Computed values

| Formula | Space group | Case | Method | Remark | Result |
|---|---|---|---|---|---|
| CaTcF6 | Fm-3m, No. 225 | neutral Ca vacancy defect (Vac(Ca)), 32-atom supercell, referenced to the pure elements | DFT-r2SCAN | - | formation energy E_f 7.60 eV |
| Sc4As3Te | Cmmm, No. 65 | - | SCAN+rVV10 | - | density of states within about 0.4 eV of the Fermi energy 0.287 states/eV per atom |
| Ga2Te5 | I4/m | (101) surface, 5.1 Å film | N12-SX | doubtful: it includes the strain energy of another functional's geometry | surface energy σ 0.08 J/m^2 |
| LaIrGe(11-20) surface | P6_3/mmc, No. 194 | 6.4-Å-thick slab | DFT-PBEsol | - | density of states within about 0.2 eV of the Fermi energy 1.091 states/eV per atom |
| ordered Hf0.2Zr0.8Se1.4Te0.6 | P3m1, No. 156 | Zr-site Bi (Bi(Zr)) (site 1 of 4), dopant: Bi, 8.33% | HSE06+D3(BJ) | doubtful: the average over energy may be far from the value at the Fermi level itself, and can even change the other way | density of states within about 0.4 eV of the Fermi energy 0.140 states/eV per atom |
| ordered Hf0.8Ti0.2C | - | (100) surface slab, ~7 Å slab cut parallel to {310} of the cubic parent structure, with Si occupying the outermost C sites | DFT-PBEsol | - | density of states within about 0.2 eV of the Fermi energy 0.369 states/eV per atom |
| Ca4Sn2N | I4_1/amd, No. 141 | N-site O (O(N)), site fraction 1/4 | DFT-r2SCAN | - | density of states within about 0.4 eV of the Fermi energy 0.456 states/eV per atom |
| Sn2Si4C3Ge3 | Pm, No. 6 | neutral Si vacancy defect (Vac(Si)) (site 3 of 4), 24-atom simulation cell | r2SCAN+rVV10 | - | density of states within about 0.4 eV of the Fermi energy 0.230 states/eV per atom |
| ordered LaSe1.75S0.25 | P1, No. 1 | - | MS1 | doubtful: it includes the strain energy of another functional's geometry | formation energy -1.87 eV/atom |
| Ba2AuO2I(11-20) surface | R-3m, No. 166 | 4.3-Å-thick slab | DFT-HSE06 | - | surface energy σ 0.35 J/m^2 |
| Ti2TaSn | P4/mmm | - | DFT (LDA) | - | density of states within about 0.4 eV of the Fermi energy 0.870 states/eV per atom |
| TiPt2S3Se3 | Cm, No. 8 | neutral S vacancy defect (Vac(S)) (site 1 of 3), 27-atom simulation cell | HSE06+D3(BJ) | - | computed width of the largest electronic gap close to E_F 0.383 eV; computed energy gap between occupied and unoccupied states 0.000 eV |